{"compound": "bare (100) face of TiN vs. amorphous SiO2 with 4.1 OH per nm²", "system": "initial uptake of MoCl5 after the inhibitor butyltrihydroxysilane (100 Pa; a full layer wherever it stays), precursor at 10 Pa", "method": "transition-state theory on r2SCAN+rVV10 (no better than guessing on published processes)", "remark": "this method missed its lab check on sticking probabilities; first steps on ideal surfaces, not a film's selectivity; one patch of a glass that a learned potential made; the slab has a lower form; this approach missed its lab check on selectivity; uptake on SiO2 is rough; uptake on TiN(100) is rough", "base-10 logarithm of the TiN(100)-to-SiO2 uptake rate ratio at 250 °C": -42.6, "base-10 logarithm of the TiN(100)-to-SiO2 uptake rate ratio at 400 °C": -33.5}